Crystal; Symmetry; Case; Functional; Remark; Result; experiment
tetragonal ZrHf3O8; P-4m2, tetragonal; Bi-for-Hf substitution (site 1 of 2), dopant: Bi, 8.33%; DFT (PBEsol); -; "lattice parameter along the a axis 3.578 Å; lattice parameter c 10.36 Å; average distance from the dopant site to its 4 nearest neighbors 2.196 Å; ΔV/V (per-atom volumes) 1.706 %"; -
SnSSe; -; neutral Sn vacancy in a sheet, in-plane strain ε_xx = ε_yy = +2.4%, 36 atoms per cell; DFT (PBEsol); doubtful; WF 4.95 eV; -
WC-type NbN (11-20) surface; -; 7.4 Å thin film; DFT (PBEsol); -; WF 4.12 eV; NbN (phase not stated): work function = 3.92 eV
cubic antiperovskite PbSr3O; -; neutral O vacancy, supercell size: 40 atoms, reference: pure elements; optB88-vdW; doubtful; formation energy E_f 7.33 eV; -